Simulation summary

compound  space group  method  result
Ta2Zr3CN4  Amm2  PBEsol  near-Fermi-level density of states (DOS, window half-width ≈ 0.2 eV) 0.457 states/eV per atom
CrN  P-6m2  r2SCAN+rVV10  near-Fermi-level density of states (DOS, window half-width ≈ 0.2 eV) 0.659 states/eV per atom; Fermi velocity averaged over the Fermi surface 3.503 10⁵ m/s